GGA-PBEsol predicts that NaCuAsO4 in I-4 (remark: doubtful) has a CBM effective mass of 4.81 m_e.

HSEsol gives CuGaCl4 in I-4 a CBM effective mass of 0.48 m_e.

BLYP gives Ba2SrPbPt2O6 in Cm (remark: doubtful) a CBM effective mass of 0.40 m_e.

HISS predicts that CsBiIn2Br6 in R3 has a CBM effective mass of 1.10 m_e.

GGA-PBEsol gives LiAlTe2 in I4/mcm a CBM effective mass of 0.28 m_e.

MGGAC predicts that CuInSe2 in I-42m has a CBM effective mass of 0.31 m_e. When CuInSe2 (chalcopyrite, I-42d) is measured, the electron mass is 0.09 m_e (300 K, Faraday effect).

r2SCAN+D3(BJ) gives AgAsCO in P21/m a CBM effective mass of 0.60 m_e.

HSE06 gives AgTlGeCl6 in P312 a CBM effective mass of 1.12 m_e.

r2SCAN+rVV10 predicts that SrPb3O4 in I4mm has a CBM effective mass of 0.43 m_e.

r2SCAN+D3(BJ)-ATM+SOC predicts that Cs3Ag3Sb2 in R-3m has a CBM effective mass of 0.40 m_e.

r2SCAN+D4 predicts that KNa2CdH5 in Immm has a CBM effective mass of 0.39 m_e.

r²SCAN gives AcAgOSe in P4/nmm a CBM effective mass of 0.22 m_e.